Within HSE, SrAu₂TiO₄ (C2/c, #15) is found to have a magnetic moment of 0.00 μ_B/atom. YCoGa (Pnma, #62) was studied in r²SCAN, where its shear modulus equals 48 GPa and its Young's modulus E equals 121 GPa. Pb8Ti15TcO39N (Pm) was studied in r²SCANh, where its calculated Eg (with SOC) equals 2.07 eV, its calculated density equals 6.12 g/cm³ and its ΔE vs. competing phases equals 44 meV per atom. Within HSE, Mg6Pd5HfBr36 (P321) is found to have a calculated VBM–CBM gap of 2.08 eV. MnSbS₂Br (C2/m, #12) was studied in r²SCAN+rVV10, where its calculated density equals 4.67 g/cm³, its ΔE vs. competing phases equals -28 meV per atom and its E_coh equals 3.56 eV atom⁻¹. Within r²SCAN+rVV10, the (102) face of ordered Cs₀.₅Rb₀.₅CO₂ (P2₁/c, #14) is found to have a specific surface energy of 0.35 J/m². garnet-type Li₃Eu₃Te₂O₁₂ was studied in r²SCAN, where its shear modulus equals 71 GPa and its Young's modulus E equals 178 GPa. CsSc₂₀S₂₂ (Pmm2, #25) was studied in GGA-PBEsol, where its E_f equals -1.99 eV atom⁻¹.